Ga2AlAs3 (P3m1), (0001) biaxial strain, ε = +3.6%; PET-OMat-S (machine-learned potential); lowest optical phonon at the zone centre (negative if imaginary): 38.92 cm⁻¹
Y3CuAl3Sn2 (P-62m); r²SCAN; density of states within about 0.2 eV of the Fermi level: 0.430 states/eV per atom
Ag2Cu (I4/mmm); HISS; density of states within about 0.2 eV of the Fermi level: 0.218 states/eV per atom; mean Fermi velocity: 13.29 10⁵ m/s
TeSe2 (P41212); GGA-PBEsol (remark: doubtful); static dielectric constant: 60.9
ZrPd2Zn (P63/mmc); GAM; volume: 17.9 Å³ per atom
IrWO5 (I4mm); OFR2; magnetic moment: 0.31 μB per atom
K3Mg2BiO6 (C2/m); r²SCAN; formation energy: -1.93 eV per atom
NbW2Pt3 (P4/mmm); r²SCAN; density of states within about 0.2 eV of the Fermi level: 0.691 states/eV per atom; Drude plasma energy (mean over directions): 6.031 eV; Drude plasma energy (in the basal plane): 6.435 eV; resistivity times mean free path, ρλ (mean over directions): 8.684 10⁻¹⁶ Ω m²; resistivity times mean free path, ρλ (in the basal plane): 7.631 10⁻¹⁶ Ω m²
In7N2P5 (R3m); r²SCAN; formation energy: -0.15 eV per atom
Mg2Al2Te4Se (P-3m1), under uniaxial strain of -0.5% in the [1-100] direction; vdW-DF2 (remark: without LO-TO splitting); highest zone-center phonon: 369 cm⁻¹
CsKBr2 (Fm-3m); LDA; electron effective mass: 0.29 electron masses
AgSn2 (Fm-3m); GGA-PBEsol; volume: 24.8 Å³ per atom
Pb2GeSi (I212121); PET-OMAD-S (machine-learned potential); elastic Debye temperature: 163.4 K
CsNaTe (P-6m2); SCAN; formation energy: -1.10 eV per atom
HgV2O6 (C2/m); MS2 (remark: doubtful); hole mass (harmonic mean over directions): 2.332 m_e
Ba3As2 (P-3m1); r2SCAN0 (remark: doubtful); calculated band gap: 1.60 eV
CoPdNi4 (P2/m); GGA-PBEsol; density of states within about 0.4 eV of the Fermi level: 1.386 states/eV per atom; spin polarisation near the Fermi level: -69.53 %; highest zone-centre vibration of the computed cell: 297.2 cm⁻¹; largest spin moment on one atom: 1.838 μB; energy of mixing from CoNi2 and PdNi2 in the I4/mmm structure: 27.74 meV/atom
YHf2NbO8 (I-4); GGA-PBEsol; static dielectric constant: 34.4
AgAsO3 (C2/m); GGA-PBEsol; lowest optical phonon at the zone centre (negative if imaginary): 55.85 cm⁻¹
LaYCuZn (P4mm); GGA-PBEsol; density of states within about 0.2 eV of the Fermi level: 0.974 states/eV per atom; mean Fermi velocity: 3.059 10⁵ m/s; shear modulus (Hill average): 25.76 GPa; Young's modulus (Hill average): 68.11 GPa; elastic constant C11: 84.52 GPa; elastic constant C12: 52.86 GPa
half-Heusler TaFeSb (F-43m); r²SCAN (remark: without LO-TO splitting); highest zone-center phonon: 275 cm⁻¹
Au2ZnGeSe4 (I-42m); GGA-PBEsol; density of states within about 0.2 eV of the Fermi level: 0.112 states/eV per atom
SrGa2S2Se2 (Cccm); PET-MAD-S 1.6+D3(BJ) (machine-learned potential); volume: 24.9 Å³ per atom
AgTaCl6 (R-3), +1.5% biaxial strain in the (0001) plane, other dimensions held; HSE; calculated smallest direct gap: 3.407 eV